Task: estimate the DFT-r2SCAN result for intermetallic La$_4$CoAu$_3$ (space group #123).
Answer: magnetic moment per atom 0.00 μ_B/atom

Q: What does r²SCAN+rVV10 shifted to the HSE06 gap give for Cs$_2$AgScI$_6$ (cesium silver scandium iodide) (space group #225)?
A: The static index of refraction (electronic only) is 2.11, the electronic part of the relative permittivity (ε$_{el}$) is 4.44, the refractive index at a wavelength of 589 nm is 2.24, the Abbe's number is 9.7, the energy at which direct absorption first reaches 1 per micrometre is 3.19 eV and the calculated offset of the absorption onset above the band gap is 0.06 eV.

Q: What does DFT-HSE06 give for Ni$_2$PdF$_8$ (nickel palladium fluoride) (space group #12)?
A: The calculated energy band gap is 3.15 eV.

Task: estimate the DFT-r2SCAN result for Ba$_3$As$_2$P$_4$O$_{16}$ (space group #15).
Answer: hole effective mass at 16° from the a axis 7.3 m_0, b-axis hole mass m$_h$,b 28 m_0 and m$_h$* (16° from c*) 32 m_0

Task: estimate the DFT-r2SCAN result for intermetallic MgZr$_2$Co$_2$ (space group #127).
Answer: ε′(633 nm) 2.5 and dielectric loss factor ε″ at 633 nm wavelength 25

Q: What does DFT-r2SCAN give for intermetallic Zr$_4$Nb$_3$ (space group #11)?
A: The spectral extent of optical hyperbolicity is 0.00 eV and the average imaginary part of the interband relative permittivity (800–2500 nm) is 60.

Task: estimate the r²SCAN+rVV10 result for Sr$_3$Cu$_2$Sb$_4$ (strontium copper antimonide) (space group #12).
Answer: 400–700 nm absorption cross section per volume of a sphere in water in the small-particle limit 16 μm²/μm³ and 700–1350 nm absorption cross section per volume of a sphere in water in the small-particle limit 4.3 μm²/μm³

Task: estimate the DFT-r2SCAN result for intermetallic Sc$_5$Co$_4$Ag (space group #123).
Answer: Sc 3d PDOS at E$_F$ (states/eV/Sc atom) 0.34, Co 3d PDOS at E$_F$ (states/eV/Co atom) 0.13 and Ag 4d PDOS at E$_F$ (states/eV/Ag atom) 0.037

Q: What does DFT-r2SCAN give for La$_2$CuZn$_4$Si$_3$ (lanthanum copper zinc silicide) (space group #115)?
A: The magnitude of the Cu quadrupole coupling constant is 20.4 MHz and the highest nuclear quadrupole resonance frequency of copper is 10.2 MHz.

Task: estimate the DFT-r2SCAN result for Rb$_2$NaTlF$_6$ (rubidium sodium thallium fluoride) (space group #225).
Answer: per-atom electron population of the occupied F(2p) states 5.7 and normalized first moment of the occupied F 2p projected density of states about the VBM -1.03 eV

Task: estimate the r²SCAN+rVV10 result for LiCd$_2$InSe$_4$ (lithium cadmium indium selenide) (space group #8).
Answer: b-axis hole mass m$_h$,b 0.51 m_0, hole band mass in a direction inclined at 4° to [001] 1.5 m_0 and m$_h$* (4° from a*) 2.2 m_0

Q: What does r²SCAN+rVV10 give for La$_6$CBi$_2$ (space group #225)?
A: The imaginary part of the dielectric constant due to interband transitions at 3 eV is 17 and the imaginary part of the dielectric constant due to interband transitions at 5 eV is 8.9.

Q: What does DFT-r2SCAN give for Tl$_2$YNpO$_6$ (thallium yttrium neptunium oxide) (space group #225)?
A: The V/N is 15.9 Å^3/atom.

Task: estimate the DFT-r2SCAN result for Ta4Nb3Rh (space group P4/mmm).
Answer: shortest Ta–Rh bond length 2.79 angstrom and shortest Ta–Nb bond length 2.83 angstrom

Q: What does r²SCAN+U+rVV10 give for RbCu$_4$Cl$_7$ (rubidium copper chloride) (space group #31)?
A: The mean Bader atomic volume of rubidium is 28.5 Å3, the mean Bader atomic volume of copper is 13.2 Å3 and the mean Bader atomic volume of chlorine is 27.6 Å3.

Task: estimate the DFT-r2SCAN result for Ni$_{12}$Sn$_3$Si (nickel tin silicide) (space group #123).
Answer: V/N 12.0 Å^3/atom